Calculated properties

[the study of adsorption in HSE06 (starting from r²SCAN's structures)] Sc₂NiAs [Amm2, No. 38], (001) facet: HSE06-calculated oxygen adsorption energy ΔE_O = -2.21 eV